Computed values

| formula | system | functional | remark | ⁷¹Ga NMR quadrupolar coupling parameter C_Q [MHz] |
|---|---|---|---|---|
| melt-quenched amorphous InGaZnO4 (quench rate 3 K/ps) | Ga atom (bonded to 4 O; 3.47 Å from the defect) at interstitial H (charge +1; as a hydroxyl; nearest metals Zn at 2.5 Å, Zn at 2.6 Å, In at 2.7 Å, Zn at 2.9 Å and Zn at 3.0 Å) | HSE06 on r2SCAN geometries | such values missed their lab check; a learned potential made the glass; the sign means little, as η is near 1 | 16.7 |